Calculated properties

compound & space group & system & lab value & functional & remark & ionization potential (IP) [eV] \\
\hline
orthorhombic BaCa$_{2}$As$_{2}$ & Cmc2$_{1}$, orthorhombic & (100) slab, 9.3 Å thin film & - & WC & - & 2.59 \\
monoclinic In$_{2}$ScAlN$_{4}$ & Cm, monoclinic & (010) slab, 8.6 Å thin film & - & PBE & - & 4.83 \\
γ-AlH$_{3}$ & - & (010) slab, 3.7 Å thin film & - & HSE03 & - & 6.79 \\
monoclinic BiSbSeTe$_{2}$ & P2/m, monoclinic & two-dimensional (2D) nanosheet, thickness 1 layer & - & HSE06 & - & 5.37 \\
trigonal AlBN$_{2}$ & P3m1, trigonal & (11$\bar{2}$0) slab, 4.3 Å thin film & - & r²SCAN & - & 5.14 \\
vacancy-ordered double perovskite Cs2SnBr6 & Fm-3m & (111) surface, 12.5 Å film & - & PBE+D3 & - & 6.21 \\
CdHgZn2Cl8 & - & sheet & - & r²SCAN & - & 7.93 \\
tetragonal K$_{2}$HgO$_{2}$ & I4/mmm, tetragonal & (100) slab, 3.9 Å thin film & - & PBE+D3(BJ) & - & 2.74 \\
4H-C & - & (0001) slab, 12.4 Å slab, dangling bonds saturated with H & - & PBEsol+D3(BJ) & - & 3.24 \\
wurtzite AlN & P63mc & (11-20) surface, 6.2 Å film & AlN (P63mc): ionisation energy 9.5 eV (air-exposed epitaxial film, unchanged after sputter and anneal, synchrotron ARUPS) & LDA & - & 6.08 \\
AlIn$_{5}$TeSe$_{3}$S$_{2}$ & - & two-dimensional (2D) nanosheet & - & r2SCAN+D4 & - & 6.03 \\
orthorhombic Si$_{3}$GeSn$_{2}$ & Imm2, orthorhombic & (100) slab, 4.2 Å slab, dangling bonds saturated with H & - & PBE & - & 4.84 \\
TlSe-type TlInSe$_{2}$ & - & (101) slab, 10.4 Å thin film & - & PBEsol & - & 4.78 \\
Li2NbBiO6 & R-3 & (11-20) surface, 10.4 Å film & - & PBEsol & - & 7.19 \\
rhombohedral Al$_{2}$PAs & R3m, rhombohedral & (11$\bar{2}$0) slab, 7.9 Å thin film & - & PBEsol & - & 5.57 \\
rhombohedral Bi$_{2}$Te$_{3}$ & R$\bar{3}$m, rhombohedral & two-dimensional (2D) nanosheet, thickness 1 layer & Bi2Te3 (R-3m): ionisation energy 5.3 eV (photoemission threshold) & PBE+D3(BJ) & - & 5.34 \\
monoclinic Cd$_{3}$HgZnTe$_{5}$ & Cm, monoclinic & (010) slab, 4.5 Å thin film & - & HSE06@PBE & - & 5.69 \\
In4Se3S & - & sheet & - & HSE06@PBE & doubtful & 6.47 \\
rhombohedral Hg$_{2}$AsI & R3m, rhombohedral & (11$\bar{2}$0) slab, 4.5 Å thin film & - & LDA & - & 5.74 \\
rhombohedral In$_{2}$Ga$_{2}$AlP$_{5}$ & R3m, rhombohedral & (11$\bar{2}$0) slab, 6.0 Å thin film & - & LDA & - & 5.59 \\
wurtzite MgO & P6$_{3}$mc, hexagonal & (11$\bar{2}$0) slab, 9.9 Å thin film & MgO (Fm-3m): ionisation energy 6.7 eV (MIES) & r²SCAN & - & 5.92 \\
monoclinic GeSiO$_{4}$ & P2$_{1}$, monoclinic & (100) slab, 4.4 Å thin film & - & PBE+D3(BJ) & - & 8.22 \\
SnGeTe2 & Cm & (010) surface, 8.6 Å film & - & HSE06 & - & 4.68 \\
rhombohedral GeBi$_{2}$Te$_{4}$ & R$\bar{3}$m, rhombohedral & two-dimensional (2D) nanosheet, thickness 1 layer & - & rVV10 & - & 5.30 \\